[r2SCAN+rVV10] glassy Te81In19 (remark: a learned potential made the glass; its conductivities tend to be high): Cahill-Pohl minimum thermal conductivity at 300 K = 0.24 W/(m K), Cahill-Pohl minimum thermal conductivity at high temperature = 0.24 W/(m K), longitudinal speed of sound = 2.26 km/s, transverse speed of sound = 1.21 km/s
[r2SCAN+rVV10] glassy Se50Ge31As19 (remark: a learned potential made the glass; its conductivities tend to be high): Cahill-Pohl minimum thermal conductivity at 300 K = 0.32 W/(m K), Cahill-Pohl minimum thermal conductivity at high temperature = 0.33 W/(m K), longitudinal speed of sound = 2.60 km/s, transverse speed of sound = 1.43 km/s